| formula | space group | case | method | remark | result |
|---|---|---|---|---|---|
| α-cristobalite SiO2(101) with 4.9 single silanols per nm² | - | band of the Si-O stretch of OH bonded to Si (mixed with the motion of the slab's own bonds; the highest in wavenumber of 3 such; one mode per cell) at the reacting site after the step O-H* + SiPh(OMe)3 → O-SiPh(OMe)2* + MeOH, 1.6 nm² cell | r2SCAN+rVV10 | not checked against measurements; the product may have lower forms | out-of-plane IR intensity per cell 22 km/mol |
| IGZO (InGaZnO4) | P2/m, No. 10 | (N_O + Si_Ga) complex, cation-ordered cell, O site with 2 Ga + 2 Zn neighbours and average bond length 2.03 Å, M = 1 μB at charge +3, M = 0 μB at charge +2 | HSE06 hybrid DFT | the pair isn't bound at some charges | triple donor level (3+/2+) above E_v 0.66 eV; triple donor level (3+/2+) below E_c 2.36 eV |
| 3C-gallium(III) phosphide | - | Ru_Ga, global-minimum configuration found for each charge state | HSE06 hybrid DFT | the spin is unsure; not checked against measurements | thermodynamic transition level ε(0/-1) relative to the valence band maximum at a hydrostatic volumetric strain of -1.5% 1.380 eV; thermodynamic transition level ε(0/-1) relative to the valence band maximum at a hydrostatic volumetric strain of +1.5% 1.364 eV; (0/-1) transition level above the valence band maximum under -2% biaxial (001) in-plane strain, for the lowest-energy orientation 1.332 eV; (0/-1) transition level above the valence band maximum under +2% biaxial (001) in-plane strain, for the lowest-energy orientation 1.161 eV; defect level E(0/-1) − E_v in the most stable orientation, uniaxially stressed along [110] to -1% strain 1.296 eV; defect level E(0/-1) − E_v in the most stable orientation, uniaxially stressed along [110] to +1% strain 1.364 eV |
| In-Ga-Zn oxide (amorphous, 2:1:3 metal atomic ratio) | - | O atom (bonded to 2 In and 1 Ga; 2.81 Å from the defect) at an O vacancy holding one H (charge +1; as H on metal; the missing O was bonded to 2 In and 2 Zn; nearest metals Zn at 2.0 Å, In at 2.3 Å, In at 2.3 Å, Zn at 3.0 Å and Zn at 3.1 Å) | r2SCAN meta-GGA | not checked against measurements; a learned potential made the glass; without the cell's charged background, about 0.2 eV higher per unit of positive charge; with the core hole its sign may differ | ΔE_B(O 1s, initial state) with respect to the pristine-film O average 0.05 eV; change in the atom's initial-state O 1s binding energy on introducing the defect 0.25 eV |
| vitreous GeSe2 | - | reaction Ge-Se + HF → Ge-F + H-Se of one molecule with one Ge-Se bond, for one representative 2.41 Å Ge–Se bond, attacked Ge coordinated by 4 Se, leaving Se by 2 Ge, Ge–Se–Ge angle 103° | r2SCAN on r2SCAN+rVV10 geometries | the same calculation in r2SCAN+rVV10 missed its lab check on reaction energies; a learned potential made the glass; includes a lasting rearrangement of the glass | product-state energy with the free molecule plus empty glass as the zero of energy (negative = more stable) 0.53 eV |
| MgSe2Zn | P-4m2, No. 115 | As_Se, ordered phase of the alloy | G₀W₀@r2SCAN + r2SCAN+rVV10 relaxation energies | the host's gap may be too narrow; not converged with the cell's size; not checked against measurements | acceptor level (0/-) above E_v 1.55 eV |
| nickel monoaluminide (NiAl) | Pm-3m, No. 221 | Sn diffusion by exchange with a vacancy, Sn_Ni + V_Ni start, lowest-energy pair with Sn on the Al site, rich limits from the elemental phases or spontaneous vacancy formation, competing phases ignored | PBEsol on r2SCAN geometries | the same calculation in r2SCAN missed its lab check; an upper bound; diffusion in real samples may be far faster | Ni-rich activation energy for diffusion via equilibrium vacancies 3.04 eV; Al-rich activation energy for diffusion via equilibrium vacancies 1.92 eV |
| surface reaction C2H4_ads → CH2CH_ads + H_ads on RuAl(110), Al/Ru termination | - | - | optB88-vdW//rev-vdW-DF2 | the same calculation in rev-vdW-DF2 missed its lab check | energy barrier for the surface reaction from the adsorbed initial state 0.31 eV; TS energy vs. gas-phase reactant -0.95 eV |
| clean (0001) surface of hexagonal La2O3 | - | O atom (bonded to C, and to 3 La of the surface) of intact adsorbed Mo(CO)6, θ = 0.83 nm⁻² | r2SCAN ΔSCF on r2SCAN+rVV10 geometries | not checked against measurements; a bond of the surface opens | initial-state part of the O 1s shift (relative to O bonded to C in gaseous hexacarbonylmolybdenum) -2.83 eV |
| equiatomic iron-cobalt (CoFe) | Pm-3m, No. 221 | under uniaxial tension along [111], all other stress components relaxed | RPBE | the same calculation in PBEsol missed its lab check; in PBEsol an instability sets in before the peak | ideal tensile strength σ_ideal at the first Cauchy stress maximum 25.4 GPa |
| amorphous In-Ga oxide (In:Ga = 2:1) | - | O atom (neighbours Ga at 1.92 Å (which has 4 O), Ga at 2.02 Å (4 O), In at 2.32 Å (6 O), In at 2.41 Å (7 O); 2.63 Å from the defect) at an O vacancy with one H 4.4 Å away (charge +1; as H on metal; the missing O was bonded to 1 In and 2 Ga; the metals nearest to the vacant site are Ga at 2.1 Å, Ga at 2.5 Å, In at 2.7 Å, In at 3.1 Å and Ga at 3.2 Å) | r2SCAN meta-GGA | such values missed their lab check; a learned potential made the glass; the sign means little, as η is near 1 | nuclear quadrupole coupling constant C_Q of ¹⁷O 2.74 MHz; η (EFG) 0.85 |
| Fd-3m diamond doped to a level of 2.8×10²¹/cm³ by replacing 1.56% of its C with Si | - | periodic neutral impurities, r2SCAN lattice of the undoped host, spin-orbit coupling neglected | TASK on r2SCAN geometries | not checked against measurements | conduction-band velocity normalised to the undoped value, after correction for supercell folding, at the energy to which one electron per dopant would fill the band 1.01; spectral weight of the unfolded conduction band at the level corresponding to one electron per dopant 91 %; Si character of the CB (at E_F for 1 e⁻ per dopant) 2.9 %; projected weight of the undoped conduction band on the atom to be replaced, at the level one electron per dopant would reach 1.6 % |
| a-In-Zn-O (cation ratio In:Zn = 5:1) | - | O atom (bonded to 2 In and 1 Zn at 1.95 to 2.15 Å), sample 7, generated by quenching, no defect introduced | r2SCAN with semicore states | such values missed their lab check; a learned potential made the glass | nuclear quadrupole coupling constant C_Q of ¹⁷O -3.29 MHz |
| 4H-SiC | P63mc | Ti on Si's site next to a vacancy of C, in its lowest form at each charge | HSE06 hybrid DFT | not checked against measurements | change in defect formation energy at -1.5% volumetric strain under hydrostatic deformation, charge state +1, Fermi level at the VBM 13 meV; change in defect formation energy at +1.5% volumetric strain under hydrostatic deformation, charge state +1, Fermi level at the VBM -23 meV; change in defect formation energy at -2% biaxial strain in the (001) plane for charge state +1, with the Fermi level at the VBM 51 meV; change in defect formation energy at +2% biaxial strain in the (001) plane for charge state +1, with the Fermi level at the VBM -35 meV; E_form(ε = -1%) − E_form(ε = 0), uniaxial σ ∥ [100], q = +1, E_F = E_V, lowest-energy orientation 12 meV; E_form(ε = +1%) − E_form(ε = 0), uniaxial σ ∥ [100], q = +1, E_F = E_V, lowest-energy orientation -5 meV |
| Cl-dosed single-layer MoS2, 8.6 Cl per nm² | - | recoil ejection of MoCl5 from the surface, COM kick to MoCl5 along the outward normal, E_recoil = 1.24 eV, 1 Mo-S bond to slab, group's Mo at depth 1.66 Å from topmost atom, A_cell = 1.40 nm², T = 0 K, one run | r2SCAN molecular dynamics | - | force on the MoCl5 group directed back towards the surface at 58.47 fs 1.10 eV/Å; force on the MoCl5 group directed back towards the surface at 139.15 fs 0.63 eV/Å; force on the MoCl5 group directed back towards the surface at 253.81 fs 0.09 eV/Å; force on the MoCl5 group directed back towards the surface at 385.46 fs 0.08 eV/Å; force on the MoCl5 group directed back towards the surface at 529.84 fs -0.08 eV/Å; force on the MoCl5 group directed back towards the surface at 665.73 fs 0.03 eV/Å |
| Ru(0001) slab with an ordered (2×2) overlayer of O adatoms in threefold hcp positions (¼ monolayer) | - | surface Ru atom (bonded to O and 9 Ru, and to C of the adsorbate; 1.1 Å below the adsorbate-free surface's top heavy atom; one of 2 alike) beside intact adsorbed CF, θ = 0.99 nm⁻² | PBEsol ΔSCF on r2SCAN+rVV10 geometries | its lab check passed, but had no case like this; at best metastable, as a reacted form is lower | Ru 3d5/2 core-level binding energy (CLBE, Fermi-level reference, aligned to one measured peak) 280.09 eV; Ru 3d5/2 CLS relative to the substrate component 0.10 eV |
| gas-phase protolysis TaHCp2(OH)2 + H2O → TaCp2(OH)3 + H2 | - | - | transition-state theory with Eckart tunneling on ωB97M-V//ωB97X-D3(BJ) | this method missed its lab check on rates | log10(k_∞/cm³ molecule⁻¹ s⁻¹) at 100 °C -24.0; log10(k_∞/cm³ molecule⁻¹ s⁻¹) at 200 °C -21.8; log10(k_∞/cm³ molecule⁻¹ s⁻¹) at 300 °C -20.3; log10(k_∞/cm³ molecule⁻¹ s⁻¹) at 400 °C -19.2 |
| interstitial Ga near the interface of amorphous HfO2 on amorphous InGaZn4O7 | - | 4.0 Å into the amorphous InGaZn4O7 from interface 2, bonded to 5 O at charge +3 | HSE06 hybrid DFT | one site in one model | total spin magnetization in charge state +3 0.00 μ_B; shortest bond length of the Ga atom, to O, charge state +3 1.891 angstrom; IAO charge on the gallium atom (q = +3) 0.93 e |
| α-quartz germanium oxide | P3_121, No. 152 | (Hf_Ge + V_O) complex, charge +2, atom: O with 3 Ge at 1.87 to 1.93 Å, 1.9 Å from the defect | PBEsol ΔSCF on r2SCAN geometries | such values missed their lab check | O 1s binding energy shift with respect to the pristine bulk 2.30 eV |
| zinc-blende GaSb | F-43m | vacancy of Sb, charge +1, atom: Ga with 3 Sb at 2.60 to 2.61 Å, 3.2 Å from the defect | HSE06 ΔSCF on r2SCAN geometries | such values missed their lab check, which had only other elements; one k-point can split like atoms by about 0.3 eV | Ga 2p binding energy shift with respect to the pristine bulk 0.71 eV |
| the fifth transition state in the aqueous oxidation of the Ge-Si bond of GeH(OH)2-SiH3 (a cluster model of SiGe) by H2O2 with HF | - | 3 further explicit waters, etchant at 1 mol/L, its parts already together, multistep oxidation; at this point: Ge-O forms, O-O breaks and 3 H transfers | B3LYP-D4/C-PCM | - | Ge(central)–Si(leaving) bond length 3.123 angstrom; magnitude of the imaginary vibrational frequency 464 1/cm; internuclear distance of the nascent Ge–O bond 2.328 angstrom; angle between the incoming and leaving groups at the reaction center 33 ° |
| Al substituting for Si at the Σ3 (111)[1-10] symmetric tilt boundary in fluorite NiSi2 | - | one solute per 0.88 nm² of boundary area | RPBE | not checked against measurements | E_seg at the most stable segregation site, relative to a substitutional site in bulk NiSi2 (negative if bound) 0.38 eV |
| fluorinated α-Al2O3(0001), with 15.3 F per nm² | - | ligand transfer F* + SiH2Cl2 → Cl* + SiH2FCl, which hands Cl to a top Al atom (originally bonded to 3 O and 3 F), 1.37 nm² cell | r2SCAN+rVV10 | - | chlorine-aluminum distance in the transition-state geometry, for the bond that forms 2.28 angstrom; silicon-fluorine distance in the transition-state geometry, for the bond that forms 1.84 angstrom; Si-Cl separation at the saddle point (bond broken in the reaction) 2.59 angstrom; F-Al distance at the transition state, a bond that the reaction breaks, shorter of two 1.86 angstrom; F-Al distance at the transition state, a bond that the reaction breaks, longer of two 2.47 angstrom; lower bound on the imaginary frequency of the transition state 132 1/cm |
| tantalum mononitride (TaN) | P-6m2, No. 187 | Fe diffusion by exchange with a vacancy, substituting for Ta, as a complex with a vacant Ta site | r2SCAN meta-GGA | this method missed its lab check | E_a for diffusion at constant c_v 2.69 eV |
| amorphous SiO2 between Mo(110) electrodes with 1.8 more O per nm² | - | Mo atom (bonded to 1 F at 2.14 Å, 1 O at 2.22 Å and 8 Mo at 2.65 to 3.17 Å; bonded to the added F; in the electrode's outer plane) at interstitial F (1.7 Å into the amorphous SiO2 from the electrode's outer plane) in a stack | PBEsol ΔSCF on r2SCAN geometries | atoms' shifts narrowly missed their lab check; one small model of the interface; the stack has a lower, rebuilt form | Mo 3d5/2 XPS peak position in binding energy (E_F = 0, calibrated to one measured peak) 228.31 eV; shift in the molybdenum 3d binding energy from its average in the interior of the electrode in the structure without the defect 0.18 eV; initial-state term of the Mo 3d XPS chemical shift, measured from the mean peak position within the electrode of the model without the defect 0.38 eV; Mo 3d BE shift due to core-hole screening, relative to the mean line inside the electrode with the defect absent -0.20 eV |
| c-indium sesquioxide | - | (Mo_In + F_i) complex, charge 0, spin 1, on the In site with 6 O at a mean 2.19 Å, about C1 symmetry, nucleus: In with 6 O at 2.11 to 2.21 Å, 3.41 Å from the atom with the most spin | DD-PBE0 on HSE06 geometries | - | NQCC of ¹¹⁵In 188 MHz; atomic spin population (Voronoi partitioning) 0.006 electrons |
| Mg-substituted polar orthorhombic ZrO2 with Mg on 6.25% of cation sites and 3.12% of the O sites vacant to compensate it | - | (111)-oriented film at 0% biaxial strain, single Zr30Mg2O62 special quasirandom structure, lowest unconstrained polarization-switching path found for 32 formula units | r2SCAN meta-GGA | not checked against measurements | ferroelectric switching barrier 11.6 meV per formula unit |
| the reaction MoN(PF3)* → MoN* + PF3* on Mo/N-terminated β-Mo2N(001) | - | - | rev-vdW-DF2 | this method missed its lab check; a ligand is bound by another atom than usual; no saddle was found on the path | energy barrier of the proposed pathway from the adsorbed reactant 0.43 eV |
| clean β-Ga2O3(010) surface | - | surface Ga atom (bonded to 5 O; 1.7 Å below the adsorbate-free surface's top heavy atom) beside the adsorbed product of the step TiCl4 → TiCl3* + Cl*, θ = 0.73 nm⁻² | r2SCAN on r2SCAN+rVV10 geometries | the surface is metastable, as it has a lower form; the product may have lower forms | net Bader charge of the gallium atom in the ground state 1.94 e; final-state partial charge on Ga from Bader analysis, including the charge of the core hole 2.29 e |
| the gas-phase oxidative addition MoBr4 + H2O → MoH(OH)Br4 | - | - | ωB97X-D3(BJ) | - | ΔS‡(298 K, 1 bar) from separated reactants on the triplet surface -138.7 J/(mol K); zero-point vibrational energy (ZPVE) contribution to the enthalpy of activation from the isolated reactants on the triplet surface -3.3 kJ mol⁻¹ |
| InN (hexagonal, P63mc) with 6.25% O occupancy on the N site (2.0×10²¹ cm⁻³) | - | ordered neutral dopants, r2SCAN lattice parameters of the pristine host, site symmetry 3m | r2SCAN meta-GGA | not checked against measurements | average bond length around O 2.221 angstrom; shortest O nearest-neighbor distance 2.217 angstrom; maximum nearest-neighbour distance of O 2.234 angstrom; O off-center displacement 0.02 angstrom; average first-nearest-neighbor (1NN) distance at the host site prior to substitution 2.163 angstrom |
| isolated Cr adatom on Cl-passivated Si(111) with one Cl per top-layer Si atom | - | - | DFT (PBEsol) | the same calculation in r2SCAN+rVV10 missed its lab check on metal adatoms; the adatom is metastable, as it's lower once it enters or rearranges the surface | E_ad, free-atom reference (negative for exothermic adsorption) -2.332 eV |